According to DFT (PBEsol), randomly placed Ag atoms on Co sites in CoSi2 (Fm-3m) (12.1 per 100 lattice sites, or 36% of the Co sites) has a smallest nearest-neighbour separation between silver atoms of 3.49 Å, a shortest Ag–Co distance of 3.64 Å, a shortest Ag–Si distance of 2.45 Å, a smallest nearest-neighbour separation between cobalt atoms of 3.65 Å, a shortest Co–Si distance of 2.23 Å and a smallest nearest-neighbour separation between silicon atoms of 2.42 Å.